DFT results

Q: What does r²SCAN+U give for Mn7NaO12 (Im-3)?
A: The volume is 9.8 Å³/atom.

Q: What does r²SCAN give for Pt2NiSi4 (R-3m)?
A: The volume is 14.9 Å³/atom.